## ordered GaTe₀.₁₂₅Se₀.₈₇₅ (P1, No. 1), Cl_Se center (site 3 of 7), 1/14 substitution
HSE06+D3(BJ) results
remark: doubtful
net spin moment of the cell: 0.000 μB
largest spin moment on one atom: 0.000 μB

## NbTaCr₂C₄ (R3̄m, No. 166), Zr_Nb center, 1/4 substitution
HSE06 hybrid DFT results
remark: doubtful: the cells may differ in a second way, such as a distortion that only some of them made, so their differences needn't come from the stated change
net spin moment of the cell: 20.81 μB

## LuGe₂TaO₈ (I4̄, No. 82), neutral V_Ge center (site 2 of 2), simulation box of 24 atoms
DFT (PBEsol) results
net spin moment of the cell: 4 μB
largest spin moment on one atom: 0.611 μB

## AuKH₃ (I4/mmm, No. 139), Sr_K center, 1/8 substitution
PBEsol+D3(BJ) results
remark: doubtful
net spin moment of the cell: 0.000 μB
largest spin moment on one atom: 0.000 μB